| compound | case | method | remark | ΔE(∞), reactants and products each at infinite separation [eV] |
|---|---|---|---|---|
| Si₂Ge≡Si• defect at the SiO$_2$/Si$_{0.5}$Ge$_{0.5}$(001) interface, Si$_{0.5}$Ge$_{0.5}$ pseudomorphic to Si | 0.8 Å into the Si0.5Ge0.5 from interface 2, total charge 0, reaction: Si• + HF → Si-F + H | r2SCAN | one path at one site in one model; not checked against measurements | 0.33 |